Simulation summary

Crystal; Space group; Functional; net spin moment [Bohr magnetons per atom]
Mn3Fe2O6; C2/m; r2SCAN+U; 0.45
BiCrCl6; P63; r2SCAN+U+rVV10; 0.00
NaRuO3; Fd-3m; r²SCAN; 0.00
ordered Hg0.5Zn0.5S2C2N2; I-4; r²SCAN; 0.00